First-principles data

Task: estimate the r²SCAN+rVV10 with HSE06 band edges result for cubic CsPbF3(100) with a CsCl-type ThTe(100) overlayer, coincidence cell 2 (remark: this method failed a lab check: a barrier's change between two metals on one substrate).
Answer: n-type Schottky barrier height 2.03 eV and p-type Schottky barrier height 0.736 eV

Q: What does DFT (r2SCAN) give for a (021) slab of Hf2ZnN (hafnium zinc nitride) [Cmcm, orthorhombic]?
A: The γ_surf is 2.2 J/m2.

Q: What does r²SCAN+rVV10 give for cubic BaO(100) with a tetragonal AlGaAs2(001) [zincblende (100)] overlayer?
A: The work of interfacial separation is 1.18 J/m2, the minimum distance across the interface d_min is 1.91 Å and the interfacial dipole is 3.12 eV.

Q: What does r²SCAN+rVV10 give for monoclinic AlNbO4(110) with an orthorhombic LiB3O5(100) overlayer?
A: The work of interfacial separation is 0.911 J/m2, the minimum distance across the interface d_min is 1.49 Å and the interfacial dipole is 0.0716 eV.

Q: What does r²SCAN+rVV10 with HSE06 band edges give for the cubic InP(110)/cubic Ge(110) heterojunction, coincidence cell 3?
A: The valence band lineup (InP measured from Ge) is -0.962 eV and the conduction band lineup (InP measured from Ge) is -0.251 eV.
As measured, the interface of Ge with InP has a valence band offset of 0.64 eV (Ge's edge is the higher, Ge overlayer on f substrate, photoemission) and a conduction band offset of 0.04 eV (in size, (110) face, amorphous Ge overlayer, photoemission).

Q: What does r²SCAN+rVV10 with HSE06 band edges give for ZnO(10−10) (wurtzite structure) covered by Cr(110)?
A: The n-type Schottky barrier height is -0.211 eV.

Task: estimate the HSE06 + spin-orbit coupling result for the interface of InxGa1−xP (x = 0.5) with InxAl1−xP (x = 0.8125) on GaAs(001).
Answer: conduction band lineup (In0.8125Al0.1875P measured from In0.5Ga0.5P) -0.0619 eV, valence band lineup (In0.5Ga0.5P measured from In0.8125Al0.1875P) -0.00467 eV, calculated energy gap of In0.5Ga0.5P 1.94 eV and calculated energy gap of In0.8125Al0.1875P 1.87 eV

Task: estimate the DFT (r2SCAN) result for the Ge(110)–ZrGe2 interface.
Answer: interfacial energy per unit area (γ_int) 1.13 J/m2

Task: estimate the r²SCAN+rVV10 result for orthorhombic BaNb2O6(010) with a fluorite-type NiSi2(110) overlayer (remark: this method failed a lab check: work of separation).
Answer: work of interfacial separation 0.685 J/m2

Task: estimate the an estimate of the branch point (r²SCAN) result for orthorhombic ZnSiN2 [Pna21].
Answer: E_CNL − EV 2.42 eV

Task: estimate the r²SCAN+rVV10 result for monoclinic Te2O5(10-1) with a rhombohedral Al2O3(0001) overlayer.
Answer: work of interfacial separation 1.36 J/m2, minimum distance across the interface d_min 1.80 Å and interfacial dipole -0.678 eV

Task: estimate the r²SCAN with HSE06 band edges result for the InGaP2(110)–Pd2Si interface (remark: this method failed a lab check: a barrier's change between two contacts on one III–V crystal; this method failed a lab check: a barrier's change between two nitrides or other such compounds on Si or Ge).
Answer: n-type Schottky barrier height 0.971 eV and p-type Schottky barrier height 0.763 eV

Task: estimate the r²SCAN+rVV10 result for rutile IrO2(110) with a tetragonal Zr2Si(001) overlayer.
Answer: work of interfacial separation 5.58 J/m2, minimum distance across the interface d_min 2.08 Å and work function difference (Zr2Si minus IrO2) -1.89 eV

Task: estimate the r²SCAN with HSE06 band edges result for the InAs(110)–Ir interface (remark: this method failed a lab check: a barrier's change between two contacts on one III–V crystal; this method failed a lab check: a barrier's change between two nitrides or other such compounds on Si or Ge).
Answer: n-type Schottky barrier height -0.568 eV and p-type Schottky barrier height 0.818 eV

Q: What does DFT (r2SCAN) give for ZrCuGe2 (zirconium copper germanide) [P4/nmm, tetragonal]?
A: The magnetic moment is 0.0 Bohr magnetons per atom.

Task: estimate the r²SCAN+rVV10 result for Ag2SiTe3 [Imm2].
Answer: bulk modulus K 47 GPa

Q: What does HSE06 + spin-orbit coupling give for InAs/In0.6875Al0.3125As on InAs(001)?
A: The conduction band lineup (In0.6875Al0.3125As measured from InAs) is 0.393 eV, the valence band lineup (InAs measured from In0.6875Al0.3125As) is 0.0565 eV, the calculated energy gap of InAs is 0.300 eV and the calculated energy gap of In0.6875Al0.3125As is 0.749 eV.

Task: estimate the DFT (r2SCAN) result for ZnCr2O4 [Fd-3m].
Answer: magnetic moment 0.0 Bohr magnetons per atom

Task: estimate the r²SCAN+rVV10 result for P4/mmm MnAl(001) on C2/m Ni3Sn4(001).
Answer: work of interfacial separation 3.25 J/m2, minimum distance across the interface d_min 2.56 Å and work function difference (MnAl minus Ni3Sn4) -0.616 eV

Q: What does r²SCAN+rVV10 give for cubic SrTe(100) with a β-In2S3(001) overlayer?
A: The work of interfacial separation is 0.457 J/m2, the minimum distance across the interface d_min is 2.93 Å and the interfacial dipole is 0.703 eV.

Q: What does r²SCAN+rVV10 give for cubic Lu2O3(110) with a bcc V(110) overlayer?
A: The minimum distance across the interface d_min is 1.91 Å and the interfacial dipole is 3.41 eV.

Task: estimate the DFT (r2SCAN) result for intermetallic RhIr [R-3m, rhombohedral].
Answer: shear elastic modulus 202 GPa and elastic modulus 505 GPa

Q: What does r²SCAN+rVV10 give for P4/nmm LaSF(001) on I-42d MgGeAs2(110), fit 3?
A: The work of interfacial separation is 0.833 J/m2, the minimum distance across the interface d_min is 2.39 Å and the interfacial dipole is -0.547 eV.

Q: What does r²SCAN+rVV10 with HSE06 band edges give for Pm-3m ScAl3(100) on Fm-3m Rb2O(111), fit 2 (remark: this method failed a lab check: a barrier's change between two metals on one substrate)?
A: The n-type Schottky barrier height is 2.02 eV and the p-type Schottky barrier height is 0.727 eV.